Simulation summary

Calculations on holes in Ca2GaGeN [P21/m] with HSE06 with spin–orbit coupling yield a Seebeck coefficient at 900 K (doping 1e+18 per cm³) of 177 μV/K, a Seebeck coefficient at 900 K (doping 1e+19 per cm³) of 250 μV/K and a Seebeck coefficient at 900 K (doping 1e+20 per cm³) of 177 μV/K.
Calculations on holes in Ca3Al3TaSi2O14 [P321] with r²SCAN with spin–orbit coupling (remark: The holes are so heavy that they may hop rather than move in bands, which the calculation assumes) yield a Seebeck coefficient at 900 K (doping 1e+18 per cm³) of 849 μV/K, a Seebeck coefficient at 900 K (doping 1e+19 per cm³) of 651 μV/K, a Seebeck coefficient at 900 K (doping 1e+20 per cm³) of 452 μV/K and a Seebeck coefficient at 900 K (doping 1e+21 per cm³) of 254 μV/K.
Calculations on electrons in Pt5InP [P4/mmm] with r²SCAN with spin–orbit coupling (remark: The undoped crystal's own electrons and holes change the coefficient by 10 μV/K or more up to 10²¹ per cm³ at 300 K, up to 10²¹ at 600 K and up to 10²¹ at 900 K, and the second set's often at heavier doping and lower temperature too. Those values hang on the overlap, and on giving electrons and holes the same relaxation time. r2SCAN can close a real gap. HSE06 gives these bands no gap) yield a Seebeck coefficient at 900 K (doping 1e+18 per cm³) of -7 μV/K, a Seebeck coefficient at 900 K (doping 1e+19 per cm³) of -7 μV/K, a Seebeck coefficient at 900 K (doping 1e+20 per cm³) of -8 μV/K and a Seebeck coefficient at 900 K (doping 1e+21 per cm³) of -17 μV/K.
With r²SCAN with spin–orbit coupling, we obtain for holes in Ag2Zn2TeO6 [C2/m] (remark: The undoped crystal's own electrons and holes change the coefficient by 10 μV/K or more up to 10¹⁸ per cm³ at 900 K, and the second set's often at heavier doping and lower temperature too. Those values hang on the gap, and on giving electrons and holes the same relaxation time. r2SCAN usually makes a gap too narrow. HSE06 gives these bands a gap of 2.12 eV) a Seebeck coefficient at 900 K (doping 1e+18 per cm³) of 622 μV/K, a Seebeck coefficient at 900 K (doping 1e+19 per cm³) of 544 μV/K, a Seebeck coefficient at 900 K (doping 1e+20 per cm³) of 348 μV/K and a Seebeck coefficient at 900 K (doping 1e+21 per cm³) of 155 μV/K.